DFT results

## CO2 (carbon dioxide) [C2/m, #12]
HSE06 results
theoretical smallest direct gap: 8.644 eV